| Compound | Case | Functional | Remark | Change in adsorption energy from the clean surface (positive if weaker) [eV] |
|---|---|---|---|---|
| MoO2Cl2 adsorbed on the Mo(321) surface precovered with 7.2 × 10^14 CH3/cm² | periodic surface cell of 1.11 square nanometres | optB88-vdW//rev-vdW-DF2 | the same calculation in rev-vdW-DF2 missed its lab check on clean surfaces; the layer rearranges into a higher form than its reference, and a lower one may exist; an adsorbed state may be short-lived; it may split as it lands; the search may have missed a lower arrangement of the layer | 2.37 |
| N2H4 on Ru(0001) at an initial Cp coverage of 1.3 nm⁻² | periodic surface cell of 1.59 square nanometres | r2SCAN+rVV10//rev-vdW-DF2 | the same calculation in rev-vdW-DF2 missed its lab check on clean surfaces; the clean surface's cell may differ in width | 0.33 |
| H2 adsorbed on Rh(211) precovered with 2.2 (Cp) per nm² | 1.78 nm² cell | rev-vdW-DF2 | this method missed its lab check on clean surfaces; the layer rearranges into a higher form than its reference, and a lower one may exist; it may split as it lands; the clean surface's cell may differ in width | 0.40 |